Computed values

tetragonal TiNb2O3 (space group P4/mmm, no. 123) was studied in r2SCAN, where its ΔEf equals -2.41 eV per atom.

YRh4Cd (space group F-43m) was studied in r2SCAN, where its B0 equals 173 GPa.

Within r2SCAN, trigonal Hf2NbC3 (space group P-3m1, no. 164) is found to have a rigidity modulus of 208 GPa and an E-modulus of 496 GPa.

Within r2SCAN, tetragonal Ti4NbC3N2 (space group I4/mmm, no. 139) is found to have a magnetization M of 0.00 μ_B/atom.